Q: What does r2SCAN give for orthorhombic NaFeGe (#59)?
A: The E_form is -0.03 eV atom⁻¹.

Task: estimate the r2SCAN+rVV10 result for La2WO5(O2) (P-1).
Answer: E_form -2.94 eV atom⁻¹